Calculations on hexagonal close-packed germanium with DFT-PBEsol (remark: doubtful) yield an average Fermi velocity of 13.71 10⁵ m/s.